Task: estimate the r²SCAN result for the (001) LaNiB surface (No. 129).
Answer: surface formation energy 0.50 J m⁻²

Task: estimate the r2SCAN+rVV10 result for the (120) surface of InGaAs2 (Pmn21).
Answer: surface formation energy 0.65 J m⁻²

Q: What does r2SCAN+rVV10 give for the (001) BaSrTe2 surface (No. 123)?
A: The surface formation energy is 0.40 J m⁻².

Task: estimate the r²SCAN result for the (11-23) Na2BiNbO6 surface (No. 146).
Answer: surface formation energy 0.85 J m⁻²

Task: estimate the r²SCAN result for the (001) surface of RbSrRu4As4 (P4/mmm) (another cut).
Answer: surface formation energy 0.56 J m⁻²

Task: estimate the r²SCAN result for the (111) Ni6CuGe surface (No. 225).
Answer: surface formation energy 1.81 J m⁻²

Q: What does r²SCAN give for the (10-10) tungsten mononitride surface (No. 186)?
A: The surface formation energy is 1.78 J m⁻².

Task: estimate the r²SCAN result for the (010) aluminium orthovanadate surface (No. 63).
Answer: surface formation energy 0.70 J m⁻²

Task: estimate the r²SCAN result for the (110) surface of Ti9Ir7N2 (Pm-3m).
Answer: surface formation energy 2.41 J m⁻²

Task: estimate the PBEsol result for the (110) W3CoGa2C surface (No. 227) (ISPIN = 1).
Answer: surface formation energy 2.55 J m⁻²

Task: estimate the r²SCAN result for the (132) HgZn2O3 surface (No. 43).
Answer: surface formation energy 0.82 J m⁻²

Q: What does r²SCAN give for the (100) orthorhombic lutetium tungstate surface?
A: The surface formation energy is 0.43 J m⁻².